Calculated properties

With r2SCAN with HSE06 band edges, we obtain for Cu(Y) in Al₃YN₄ [#8] (ordered compound, μ_i set to the pure elements) (remark: not checked against measurements) a formation energy with the Fermi level at midgap of 4.30 eV and a most stable charge state with the Fermi level at midgap of -1 e.